Formula; Space group; Theory; Result
Mg3Au2Zn2P4; P-3m1; r2SCAN; ρ_calc 6.02 g/cm^3
La3MgIr; P-1; r2SCAN; "DOS(EF) (with SOC) 0.86 per eV per atom; cohesive energy with SOC 4.35 eV per atom"
Y₃Ru; No. 62; r2SCAN; density of states at the Fermi level 0.65 per eV per atom
FrMg4P3; P4/mmm; r2SCAN+rVV10; "electron eff. mass (ab plane) 0.34 m_e; effective mass of electrons along the crystallographic c axis 0.36 m_e"